Simulation summary

A-lanthanum sesquioxide, Y–vacancy defect pair (Y$_{\mathrm{La}}$–V$_{\mathrm{O}}$), ground-state configuration in each charge state by DD-r2SCAN (remark: not checked against measurements) → P$_{min}$ (q = 0), lowest principal value of the elastic dipole tensor P$_{ij}$ (P > 0 for expansion) -1.1 eV, P$_{2}$ (q = 0), elastic dipole tensor eigenvalue with P$_{1}$ ≤ P$_{2}$ ≤ P$_{3}$ (positive for expansion) -0.8 eV, largest eigenvalue of the defect force-dipole tensor at charge 0 (positive when the defect expands the lattice) 0.7 eV
baddeleyite (zirconium(IV) oxide), Nb–Sc defect pair (Nb$_{\mathrm{Zr}}$–Sc$_{\mathrm{Zr}}$), ground-state configuration in each charge state by r²SCAN (remark: the supercell may bias an open shell's anisotropy; not checked against measurements) → lowest principal elastic dipole moment at charge -1 and E$_{F}$ = E$_{v}$ (positive sign: defect expands the lattice) -5.9 eV, middle principal elastic dipole moment at charge -1, Fermi level at VBM (sign convention: positive expands the crystal) -3.3 eV, P$_{max}$(q = -1, E$_{F}$ = E$_{VBM}$), largest eigenvalue of the elastic dipole tensor (positive = expansion) 0.8 eV
4H-carborundum, Ga–Ga defect pair (Ga$_{\mathrm{Si}}$–Ga$_{\mathrm{Si}}$), ground-state configuration in each charge state by HSE (remark: the spin is unsure; not checked against measurements) → P$_{min}$ (q = 0), lowest principal value of the elastic dipole tensor P$_{ij}$ (P > 0 for expansion) -0.8 eV, P$_{2}$ (q = 0), elastic dipole tensor eigenvalue with P$_{1}$ ≤ P$_{2}$ ≤ P$_{3}$ (positive for expansion) 18.7 eV, largest eigenvalue of the defect force-dipole tensor at charge 0 (positive when the defect expands the lattice) 18.9 eV
β-trisilicon tetranitride, Si–Ti defect pair (Si$_{\mathrm{N}}$–Ti$_{\mathrm{Si}}$), ground-state configuration in each charge state by HSE (remark: the supercell may bias an open shell's anisotropy; not checked against measurements) → P$_{min}$ (q = 0), lowest principal value of the elastic dipole tensor P$_{ij}$ (P > 0 for expansion) -7.6 eV, P$_{2}$ (q = 0), elastic dipole tensor eigenvalue with P$_{1}$ ≤ P$_{2}$ ≤ P$_{3}$ (positive for expansion) 12.6 eV, largest eigenvalue of the defect force-dipole tensor at charge 0 (positive when the defect expands the lattice) 16.5 eV